First-principles data

At the HSE06+D3 level, Bi3TeSe2 (space group P-3m1) shows a net magnetic moment μ of 0.0 μ_B/atom. At the r²SCAN level, LaCa3Si8 (space group #115) shows a mean atomic volume of 21 Å³/atom. At the r²SCAN level, FeAs4 (space group C2221) shows a mean atomic volume of 18 Å³/atom. At the r²SCAN level, SnGaCuS4 (space group #82) shows a lattice thermal conductivity along the most conductive direction at 300 K (BTE, r2SCAN) of 12.05 W/mK and an increase in κ_L from natural abundance to isotopically pure at 300 K in r2SCAN of 2.44 %.